Calculated properties

| formula | symmetry | case | method | remark | substitution energy [eV] |
|---|---|---|---|---|---|
| ordered In$_{0.75}$Ga$_{0.25}$Te$_{0.25}$Se$_{0.75}$ | P3m1 | substitutional Sb on the Se site (Sb$_{\mathrm{Se}}$) (site 1 of 3), substituted fraction x = 1/12 | r2SCAN+D3(BJ) | doubtful | 1.44 |
| cesium tetrafluoridobromate(III) | C2/m | substitutional S on the Br site (S$_{\mathrm{Br}}$) (site 2 of 2), substituted fraction x = 1/4 | PBEsol | doubtful | -0.86 |
| ordered Si$_{0.5}$Ge$_{0.25}$Sn$_{0.25}$ | R3m | substitutional Bi on the Sn site (Bi$_{\mathrm{Sn}}$), substituted fraction x = 1/7 | PBEsol | - | 1.00 |
| BiSb$_3$SeTe$_5$ | R3m | substitutional N on the Se site (N$_{\mathrm{Se}}$), substituted fraction x = 1/4 | r2SCAN+D4 | doubtful: it includes the strain energy of another functional's geometry | 2.61 |
| calcium zirconium trioxide | P3m1 | substitutional Hf on the Zr site (Hf$_{\mathrm{Zr}}$), biaxially strained by +2% in the ordered crystal's own (0001) plane, 1 out of 6 | PBEsol | doubtful: it includes the strain energy of another functional's geometry | 0.09 |
| W5Ge4Si6 | P1 | Zn substituting for Ge (site 4 of 4), 1 in 8 | PET-OMAD-S (machine-learned potential) | - | 0.38 |
| ordered YSc$_{0.5}$Al$_{0.5}$N$_2$ | R$\bar{3}$m | substitutional O on the N site (O$_{\mathrm{N}}$) (next to 3 Al and 3 Y), substituted fraction x = 1/16 | PBE | - | -3.12 |
| rocksalt titanium(III) nitride | - | substitutional C on the N site (C$_{\mathrm{N}}$), substituted fraction x = 1/16 | PBEsol | doubtful | 1.72 |